At the DFT-HSE06 level, trigonal BiScTeO6 in P-31c shows a computed E_gap of 3.5 eV. At the r2SCAN+rVV10 level, a hexagonal BaGe3(20-21) slab in P6_3/mmc shows a workfunction of 3.1 eV. According to DFT-r2SCAN, a monoclinic GdIn7Se19S(20-1) slab in P2_1 has an ionization potential of 5.6 eV. According to DFT-r2SCAN, Na6Li2MnO6 in R-3 has a computed E_gap of 2.2 eV. At the r2SCAN+U level, cubic ZnMnMo4O8 in F-43m shows a largest atom-resolved magnetic moment of 4.07 μ_B, a magnetic polarization J of 0.00 T and an E(lowest non-FM order) − E(FM) of -172 meV per magnetic atom. At the DFT-r2SCAN level, a tetragonal Ba2CuUO6(112) slab in I4/m (on: anion) shows a H adsorption energy at an anion site of -1.17 eV. At the DFT-r2SCAN level, orthorhombic ReIr2 in Pnma shows a majority-minus-minority spin polarisation of the current of 0.00 %, a smallest principal plasma frequency of 3.97 eV, a maximum directional plasma frequency ωp,max of 5.41 eV, a ρλ figure of merit of 8.5 10⁻¹⁶ Ω m², a resistivity–mean free path product along the most favorable axis of 6.3 10⁻¹⁶ Ω m² and a product of bulk resistivity and mean free path along the least favourable axis of 13.6 10⁻¹⁶ Ω m². At the the study of doping limits (r2SCAN+rVV10, against HSE06's band edges) level, orthorhombic indium monoselenide in Pnnm shows an E_pin(p-type) − E_VBM of -0.16 eV and an n-type doping limit below the conduction band minimum of -0.47 eV.